{"compound": "monoclinic Al2GaAsS3", "space_group": "Cm", "method": "r2SCAN+rVV10 with independent particles and HSE06's gap, where absorption reaches 1 per μm", "remark": "by direct transitions alone, 0.68 eV above the indirect gap", "optical absorption edge taken at α = 1 μm⁻¹ [eV]": 2.77}